CrSbTe in P213, #198
functional: r²SCAN
mean phonon frequency: 146 cm-1
Debye temperature of the mean phonon frequency: 280 K
widest phonon gap: 41 cm-1
zero point energy: 27.2 meV/atom
isochoric specific heat at 298 K: 0.237 J/(g K)

Ba2FeInO5 in Imma, #74
functional: r2SCAN+U
mean phonon frequency (Ba): 103 cm-1
mean phonon frequency (Fe): 285 cm-1
mean phonon frequency (In): 174 cm-1
mean phonon frequency (O): 352 cm-1